Calculated properties

formula & symmetry & system & measured & method & remark & electron affinity [eV] \\
\hline
SnPtSeS3 & - & free-standing 2D crystal & - & DFT-PBEsol & doubtful & 4.7 \\
AlGaN2 & P3m1 & (11-20) surface, 6.3 Å film & - & PBE0@PBE & - & 2.9 \\
BiSb3Se4Te2 & - & free-standing 2D crystal & - & r2SCAN+D3(BJ) & - & 4.7 \\
zinc-blende ZnO & - & (110) surface plane, 8.2 Å film & ZnO (P63mc): electron affinity = 4.35 eV (approximate) & PBE0@PBE & - & 4.3 \\
Hf2ZrS4Se2 & C2/m & free-standing 2D crystal, 1 layer & - & rev-vdW-DF2 & - & 5.3 \\
thortveitite-type Cd2As2O7 & C2/m & (110) surface, 16.7 Å film & - & PBE+D3 & - & 5.5 \\
ordered AlAs0.5P0.5 & P3m1 & (11-20) surface plane, 9.8 Å film & - & DFT (LDA) & - & 4.1 \\
GaAl4P5 & I-4 & (100) surface, 17.3 Å film & - & HSE06@PBE & - & 4.5 \\